First-principles data

MgZr5Al3 (P63/mcm) by r2SCAN → interband ε2 at 3 eV 17, interband ε2 at 5 eV 8.5
NbNiRhPt (I-4m2) by r2SCAN → interband ε2 at 0.5 eV 60, interband ε2 at 0.75 eV 38, interband ε2 at 1 eV 34, interband ε2 at 1.25 eV 32, interband ε2 at 1.5 eV 27, interband ε2 at 2 eV 31